crystal  symmetry  system  expt.  method  remark  workfunction [eV]
TaMoS4  C2/m  sheet, 1 layer  -  rev-vdW-DF2  -  6.15
B1 PbSe(110) surface  -  6.6 Å thick film  -  DFT (r2SCAN)  -  4.41
monoclinic Ag<sub>3</sub>O<sub>4</sub>(010) surface  P2<sub>1</sub>/c, No. 14  4.6 Å thick film  -  r2SCAN+D3(BJ)  -  6.46
tetragonal CaN<sub>2</sub>(100) surface  I4/mmm, No. 139  9.0 Å thick film  -  DFT (PBE)  -  2.59
hexagonal WMoN<sub>2</sub>(11-20) surface  P-6m2, No. 187  5.7 Å thick film  -  r2SCAN+rVV10  -  4.57
monoclinic OsRuAl<sub>4</sub>(100) surface  C2/m, No. 12  16.7 Å thick film  -  DFT (PBE)  -  3.04
hexagonal WMo<sub>2</sub>C<sub>3</sub>(11-20) surface  P-6m2, No. 187  8.6 Å thick film  -  DFT (LDA)  -  4.71
TaB  -  (001)-cut slab, about 8 Å thick, with niobium in place of the outermost tantalum  -  BLYP  -  3.21
tetragonal Ge<sub>2</sub>Si  I4/mmm, No. 139  nanosheet, 3 monolayers  -  DFT (LDA)  -  4.71
Ti3GaAl2  P2/m  (001) surface, 20.8 Å film  -  DFT (LDA)  -  4.57
tetragonal WSi<sub>2</sub>(110) surface  -  9.1 Å thick film  WSi2 (I4/mmm): work function = 4.62 eV  DFT (PBE)  -  4.34
Sc<sub>2</sub>Ge<sub>2</sub>S<sub>5</sub>  -  substitutional N on the S site (N<sub>S</sub>) (next to 6 Ge) in a sheet, N doping level: 20%  -  DFT (PBE)  doubtful  6.47
orthorhombic TiVGe<sub>2</sub>Si<sub>2</sub>(110) surface  F222, No. 22  8.4 Å thick film  -  DFT (r2SCAN)  -  4.14
orthorhombic TiVO<sub>4</sub>(010) surface  Cmmm, No. 65  9.9 Å thick film  -  DFT (PBE)  -  5.35
α-Ti(0001) surface  -  7.0 Å thick film  work function = 4.45 eV (hcp, (0001) face)  DFT (PBE)  -  4.44
PdNiGeSi  Pmm2  (110) surface, 4.6 Å film  -  DFT (PBEsol)  -  4.78
rhombohedral Zr<sub>2</sub>BC(10-10) surface  R-3m, No. 166  3.9 Å thick film  -  AM05  -  3.23
dhcp Al(0001) surface  P6<sub>3</sub>/mmc, No. 194  7.1 Å thick film  Al (Fm-3m): work function = 4.1 eV (metal in Al-SiO2-Si contact)  DFT (PBEsol)  -  3.90
delafossite LaCuO<sub>2</sub>(10-10) surface  -  7.8 Å thick film  -  WC  -  3.12
hexagonal Ce<sub>2</sub>NiSi<sub>3</sub>(11-20) surface  P-6m2, No. 187  8.1 Å thick film  -  DFT (PBEsol)  -  3.75
monoclinic Ti<sub>2</sub>CuAl<sub>3</sub>(010) surface  Cm, No. 8  3.8 Å thick film  -  DFT (PBE)  -  3.97
tetragonal Ga<sub>3</sub>NSb<sub>2</sub>(100) surface  I-4m2, No. 119  5.8 Å thick film  -  DFT (r2SCAN)  -  4.53
trigonal MgAl<sub>2</sub>(11-20) surface  P-3m1, No. 164  5.9 Å thick film  -  vdW-DF-C09  -  3.63
orthorhombic MnP  Pnma  (001) surface, 5.9 Å film  -  DFT (PBE)  -  5.04